| compound | case | method | remark | result |
|---|---|---|---|---|
| thermal ALD of Ni2Al3 on Al-terminated Ni2Al3(10-11) from Ni(CH2CHCH2)Cp, then Al(CH3)3, then H2 | doses: 10 Pa for 2 s then 100 Pa for 10 s then 100 Pa for 10 s, with 5 s purges | a mean-field microkinetic model on r²SCAN+rVV10//rev-vdW-DF2 (worse than guessing on published processes) | this model missed its lab check; growth from the precursor alone may be false; the model has no sink for the precursor's carbon, so any that stays limits growth; no growth of Ni2Al3, with solid C favoured; that may be false, as this functional puts deposition too far uphill | net number of Al atoms deposited per unit area per cycle at 200 °C 0.00 atoms/nm²; net number of Ni atoms deposited per unit area per cycle at 200 °C 0.00 atoms/nm² |
| thermal atomic layer deposition of CoAl from Co₂(CO)₈, followed by Al(CH₃)₂Cl and then H₂, on the mixed Al/Co-terminated CoAl(110) surface | doses: 10 Pa for 2 s then 100 Pa for 10 s then 100 Pa for 10 s, with 5 s purges | a mean-field microkinetic model on optB88-vdW//rev-vdW-DF2 (worse than guessing on published processes) | this model missed its lab check; growth from the precursor alone may be false; the model has no sink for the precursor's carbon, so any that stays limits growth; unlimited, CVD-like growth from an endless supply of gas, off the film's composition, with solid C favoured | net number of Al atoms deposited per unit area per cycle at 400 °C 18 atoms/nm² |
| thermal ALD of CuAl2 on Al/Cu-terminated θ-CuAl2(101) from Cu(hfac)2, then Al(N(CH3)2)3, then H2 | doses: 10 Pa for 2 s then 100 Pa for 10 s then 100 Pa for 10 s, with 5 s purges, hfac: hexafluoroacetylacetonate | a mean-field microkinetic model on RPBE//rev-vdW-DF2 (worse than guessing on published processes) | this model missed its lab check; the precursor already loosens a ligand as it lands; the model has no sink for the precursor's carbon, so any that stays limits growth; saturation is unsure, as dense layers rebuild the surface; no growth of CuAl2, with solid Al2O3 favoured; that may be false, as this functional puts deposition too far uphill | net number of Al atoms deposited per unit area per cycle at 300 °C -0.011 atoms/nm²; net number of Cu atoms deposited per unit area per cycle at 300 °C 0.0075 atoms/nm² |
| thermal ALD of CuAl on Al/Cu-terminated η2-CuAl(001) (axes b < c < a) from Cu(hfac)2, then AlH(CH3)2 | doses: 10 Pa for 2 s then 100 Pa for 10 s, with 5 s purges, hfac: hexafluoroacetylacetonate | a mean-field microkinetic model on RPBE//rev-vdW-DF2 (worse than guessing on published processes) | this model missed its lab check; the precursor already loosens a ligand as it lands; the model has no sink for the precursor's carbon, so any that stays limits growth; some by-products' volatility is assumed; saturation is unsure, as dense layers rebuild the surface; no growth of CuAl, with solid Al2O3 favoured; that may be false, as this functional puts deposition too far uphill; the co-reactant alone keeps depositing its own metal | net number of Al atoms deposited per unit area per cycle at 100 °C 0.00 atoms/nm²; net number of Cu atoms deposited per unit area per cycle at 100 °C 0.00 atoms/nm² |